Task: estimate the DFT (PBE) result for the B₂NP (11-20) surface in R3m, no. 160 (t_film = 5.8 Å).
Answer: specific surface energy -0.14 J m⁻²

Q: What does DFT (r2SCAN) give for the Ta₅MoC₆ (100) surface in C2/m, no. 12 (t_film = 4.7 Å) (remark: doubtful: it includes the strain energy of another functional's geometry)?
A: The specific surface energy is 3.52 J m⁻².

Task: estimate the optB88-vdW result for the ordered Zr₀.₅Ti₀.₅Si₂ (110) surface in F222, no. 22 (t_film = 8.6 Å) (remark: doubtful: it includes the strain energy of another functional's geometry).
Answer: specific surface energy 2.07 J m⁻²

Q: What does DFT (PBEsol) give for the MgTa₂O₆ (001) surface in P4₂/mnm, no. 136 (t_film = 4.6 Å)?
A: The specific surface energy is 2.82 J m⁻².

Task: estimate the DFT (LDA) result for the MoSn₂ (0001) surface in P6₂22, no. 180 (t_film = 7.4 Å) (remark: doubtful: it includes the strain energy of another functional's geometry).
Answer: specific surface energy 1.49 J m⁻²

Task: estimate the r²SCAN+D3(BJ) result for the zinc-blende CuCl (110) surface (t_film = 7.5 Å) (remark: doubtful: it includes the strain energy of another functional's geometry).
Answer: specific surface energy 0.21 J m⁻²

Task: estimate the DFT (LDA) result for the LaB₅C (110) surface in P4mm, no. 99 (t_film = 14.7 Å) (remark: doubtful: it includes the strain energy of another functional's geometry).
Answer: specific surface energy 2.37 J m⁻²

Q: What does SevenNet-l3i5 (machine-learned potential) give for the (110) surface of CoPt2Cu in Pmmm (4.3 Å film)?
A: The specific surface energy is 1.71 J m⁻².

Q: What does MEAM (force field) give for the CoNi (11-20) surface in P-6m2, no. 187 (t_film = 6.1 Å)?
A: The specific surface energy is 2.00 J m⁻².

Task: estimate the DFT (LDA) result for the (10-11) surface of BaTl2 in P63/mmc (8.0 Å film) (remark: doubtful: it includes the strain energy of another functional's geometry).
Answer: specific surface energy 0.75 J m⁻²

Q: What does PET-OMAD-S (machine-learned potential) give for the (100) surface of In3PAsSb in Imm2 (8.6 Å film)?
A: The specific surface energy is 0.50 J m⁻².

Q: What does DFT (LDA) give for the SnPbSTe (11-20) surface in R3m, no. 160 (t_film = 4.4 Å)?
A: The specific surface energy is 0.31 J m⁻².